DFT results

Formula & Space group & System & Method & Result \\
\hline
Zr$_2$IrNiGe$_4$ & Pm & +3% uniaxial strain along [001], other dimensions held & r²SCAN & DOS within ~0.2 eV of E$_F$ 0.332 states/eV per atom; elastic strain energy 10.18 meV/atom; uniaxial tensile stress (negative in compression) 6.183 GPa \\
Ba$_2$CaRuSe$_6$ & I4/m & +1.2% biaxial strain in the (001) plane & SOGGA & DOS within ~0.2 eV of E$_F$ 0.702 states/eV per atom; electron spin polarization in an energy window around E$_F$ -27.08 %; largest atomic spin magnetic moment 0.418 μ_B \\